DFT results

r2SCAN run on Co3Mn2Si(010) surface in Cmmm, slab thickness = 11.9 Å finished: mean density of states in a window of roughly ±0.2 eV centred on EF = 0.399 states/eV per atom, spin polarisation near the Fermi level = 42.77 %, maximum atom-resolved spin moment = 3.731 μ_B
HSE06 run on ZrNH in F-43m finished: theoretical lowest direct band-gap energy E_dir = 2.906 eV
HISS run on CuPd8(110) surface in I4/mmm, slab thickness = 11.5 Å (remark: doubtful: it includes the strain energy of another functional's geometry) finished: surface energy = 1.42 J/m^2
r2SCAN run on Fe6MnGe6(10-11) surface in P6/mmm, slab thickness = 3.8 Å finished: theoretical electronic band gap = 0.00 eV
PBEsol run on AlAuNiZr in P-6m2, Li-on-Ni substitution, 1 of 8 replaced finished: substitutional energy = 0.94 eV
MACE-MPA-0 (machine-learned potential) run on beta-HgS in F-43m, Pd-on-Hg substitution, 1 of 16 replaced finished: substitutional energy = 0.83 eV
HSE06 run on Sn3GeSi6 in Cm, neutral Ge on the Si site (site 1 of 6), 30-atom host supercell, chemical potentials taken from the elemental phases (remark: doubtful: it includes the strain energy of another functional's geometry) finished: energy of formation = -0.09 eV
MS0 run on Y2MgS3(11-20) surface in P-3m1, slab thickness = 7.6 Å finished: mean density of states in a window of roughly ±0.2 eV centred on EF = 0.330 states/eV per atom